Computed values

At the r²SCAN+rVV10 level, the reaction CH3* + H* → CH4(g) (recombinative desorption) at two bonded surface atoms (Ga-CH3 and Bi-H) on otherwise clean (110)-oriented GaAs surface (surface supercell of 1.35 nm²) shows a zero-point correction to the activation barrier of -0.03 eV and a zero-point correction to the reaction energy (to the separated products) of 0.07 eV. According to HSE06 on r²SCAN+rVV10 geometries, P21/c ZrO<sub>2</sub> with 6.25% of the cations replaced by Eu, charge-balanced by O vacancies at 1.56% site concentration (relaxed lattice parameters and positions (zero stress), one Zr<sub>30</sub>Eu<sub>2</sub>O<sub>63</sub> SQS, no configurational averaging) (remark: not checked against measurements; 4f levels left out) has a highest filled level relative to the polar Pca21 phase's (aligned at the anions) of 0.01 eV and a lowest empty level relative to the polar Pca21 phase's (aligned at the anions) of 0.14 eV. According to PBEsol + Landauer transport, Mn on the Si sublattice at the (101) twin in C54 TiSi<sub>2</sub> (solute density 1.24 per nm², axis labels chosen so that a < b < c) (remark: the same calculation in r2SCAN missed its lab check on pure metals' clean boundaries; what a magnetic solute adds depends strongly on the functional; may not be converged) has a specific resistance added to the clean boundary's of 0.203 fΩ m², a specific resistance of 1.17 fΩ m², a mean electron reflection probability of 43.0 % and a Landauer conductance per area of 0.3664 ×10¹⁵ S/m². At the transition-state theory on r²SCAN+rVV10 with PBEsol's prefactor level, a single Al atom adsorbed at the B step edge (triangular microfacet) of Rh(111) (remark: this method missed its lab check on barriers; the slab's magnetism may be an artefact) shows a rate per path of hopping along the step's foot (25 °C) of 4.1e+07 s⁻¹, a rate per path of hopping along the step's foot (100 °C) of 3.9e+08 s⁻¹, a rate per path of hopping along the step's foot (250 °C) of 5.1e+09 s⁻¹ and a rate per path of hopping along the step's foot (400 °C) of 2.1e+10 s⁻¹. According to r²SCAN+rVV10, an F atom (bonded to Al of the surface; one of 2 alike) of reacted MoF6 (split into F4Mo (on Al) and 2 × F (on Al)) on clean Al(111) (adsorption density 0.91 nm⁻²) (remark: other products may be lower) has a bond length F-Al (to the surface) of 1.68 Å and a height above the adsorbate-free surface's top heavy atom of 2.0 Å. At the PBEsol ΔSCF on r²SCAN geometries level, an indium-on-phosphorus antisite in zinc blende InP (charge -2, atom: In with 4 In at 2.61 to 2.62 Å, part of the defect) (remark: such values missed their lab check, which had only other elements; one k-point can split like atoms by about 0.3 eV) shows a core-level In 3d binding-energy shift (relative to the perfect crystal) of -1.86 eV. According to r2SCAN meta-GGA, an oxygen–vacancy defect pair (O<sub>i</sub>–V<sub>Ge</sub>) in zinc blende Si<sub>0.5</sub>Ge<sub>0.5</sub> (an ordered alloy, charge 0, C2v symmetry, local vibrational mode: the 2nd highest of 5, mostly of atoms other than the defect's O) has an isotope shift of the harmonic wavenumber (¹⁸O in place of ¹⁶O at the defect's O) of -2.6 cm-1. At the r²SCAN ΔSCF level, a vacancy–silicon defect pair (V<sub>La</sub>–Si<sub>Al</sub>) in rhombohedral AlLaO<sub>3</sub> [R-3c, #167] (charge -2, atom: Si with 6 O at 1.79 to 1.85 Å, part of the defect) (remark: such values missed their lab check; the frozen core may make Si's shifts 10 to 20% too large) shows a core-level Si 2p binding-energy shift (relative to Si on Al's site at charge +1) of -0.30 eV, an initial-state part of the Si 2p shift (relative to Si on Al's site at charge +1) of -0.31 eV and a final-state (screening) part of the Si 2p shift (relative to Si on Al's site at charge +1) of 0.01 eV. At the rev-vdW-DF2 level, an adatom of F on free-standing monolayer MoS2 (2H) under 2% biaxial tension (remark: not checked against measurements) shows a binding energy of the free neutral atom to the sheet (positive if bound) of 1.76 eV. At the PBEsol on HSE06 geometries level, a tungsten–calcium defect pair (W<sub>Hf</sub>–Ca<sub>Hf</sub>) in monoclinic HfO<sub>2</sub> [P2<sub>1</sub>/c, #14] (charge +1, spin 1/2, about C1 symmetry, nucleus: Hf with 7 O at 2.04 to 2.20 Å, 2.09 Å from the atom with the most spin) (remark: this charge is never the stable one) shows a net spin on the atom (in its Voronoi cell) of -0.014 electrons. At the r2SCAN meta-GGA level, an In atom (bonded to 5 O; 2.94 Å from the defect) at interstitial H (charge -1; as a hydroxyl; nearest metals In at 2.4 Å, In at 2.5 Å, In at 2.7 Å, In at 2.9 Å and In at 2.9 Å) in In<sub>2</sub>O<sub>3</sub> (amorphous) (remark: not checked against measurements; a learned potential made the glass; it may ionize in a larger cell; metals trap two of the electrons, and in HSE06 such forms are almost never as stable as charge +1; includes a lasting rearrangement of the glass; without the cell's charged background, about 0.2 eV higher per unit of positive charge; with the core hole its sign may differ) shows an initial-state In 1s binding-energy shift (relative to its element's mean in the defect-free film) of 0.69 eV and an initial-state In 1s binding-energy shift (relative to the same atom without the defect) of 0.39 eV. At the transition-state theory with Eckart tunneling on ωB97M-V//ωB97X-D3(BJ) level, the gas-phase protolysis Pt(CH3)3Cp + HCOOH → Pt(HCOO)(CH3)3 + CpH (remark: this method missed its lab check on rates; part of the path wasn't followed, so the barrier may be higher) shows a log10 of the rate constant in cm³ molecule⁻¹ s⁻¹ (100 °C, high-pressure limit) of -25.8, a log10 of the rate constant in cm³ molecule⁻¹ s⁻¹ (200 °C, high-pressure limit) of -23.7, a log10 of the rate constant in cm³ molecule⁻¹ s⁻¹ (300 °C, high-pressure limit) of -22.2 and a log10 of the rate constant in cm³ molecule⁻¹ s⁻¹ (400 °C, high-pressure limit) of -21.1. At the HSE06 hybrid DFT level, a hafnium–gallium defect pair (Hf<sub>Al</sub>–Ga<sub>Al</sub>) in theta-Al<sub>2</sub>O<sub>3</sub> (charge 0, spin 1/2, on the Al site with 4 O at a mean 1.77 Å and the Al site with 6 O at a mean 1.93 Å, about C1 symmetry, nucleus: Hf with 6 O at 2.02 to 2.25 Å, part of the defect and with the most spin) (remark: this charge is never the stable one) shows a net spin on the atom (in its Voronoi cell) of 0.325 electrons, a net s spin on the atom (in its PAW sphere) of 0.007 electrons, a net p spin on the atom (in its PAW sphere) of 0.006 electrons and a net d spin on the atom (in its PAW sphere) of 0.239 electrons. According to r²SCAN+rVV10//rev-vdW-DF2, the N(CH<sub>3</sub>)<sub>2</sub> dissociation step Al(N(CH<sub>3</sub>)<sub>2</sub>)3* → Al(N(CH<sub>3</sub>)<sub>2</sub>)2* + N(CH<sub>3</sub>)<sub>2</sub>* on Al/Sc-terminated Al<sub>3</sub>Sc(111), Br precoverage 7.9 nm⁻² (A = 2.03 nm²) (remark: the same calculation in rev-vdW-DF2 missed its lab check on clean surfaces' barriers; the surface itself rearranges; the layer rearranges into a higher form than its reference, and a lower one may exist; only an estimate, as no saddle converged) has an activation barrier from the adsorbed reactant of 2.18 eV and an energy of the transition state relative to the gas-phase reactant of 1.42 eV. According to HSEsol, an indium–indium defect pair (In<sub>Sn</sub>–In<sub>Sn</sub>) in rutile SnO<sub>2</sub> [P4<sub>2</sub>/mnm, #136] (global-minimum configuration found for each charge state) (remark: not checked against measurements) has a relaxation volume (charge -1, Fermi level at the valence band top) of 9.4 Å³ and a relaxation volume (charge -1, Fermi level at the conduction band bottom) of 0.8 Å³. At the RPBE on r²SCAN geometries level, Ga impurity in Os [P6<sub>3</sub>/mmc, #194] (remark: the same calculation in r2SCAN missed its lab check on differences between solutes) shows an equilibrium activation energy of diffusion by vacancies, from its most stable site of 5.45 eV.